DFT results

With TASK, we obtain for an O vacancy near the interface of amorphous ZrO2 on amorphous Al2O3 (3.0 Å into the amorphous Al2O3 from interface 1, at a site bonded to 3 Al) (remark: one site in one model; shallow levels aren't counted; a lower structure may be missing) a preferred charge state for a Fermi level at the valence band top of amorphous ZrO₂ of 2 e and an equilibrium charge state at EF = EC in a-ZrO₂ of 0.00 e.

Calculations on H interstitial near the amorphous ZrO₂/amorphous SiO₂ interface (host a-ZrO₂, depth from interface 1: 4.6 Å, bonded neighbors: 1 O at q = +1, 3 Zr at q = -1) with HISS (remark: one site in one model; shallow levels aren't counted; its depth differs with its charge) yield a preferred charge state for a Fermi level at the valence band top of amorphous ZrO₂ of 1 e and an equilibrium charge state at EF = EC in a-ZrO₂ of -1 e.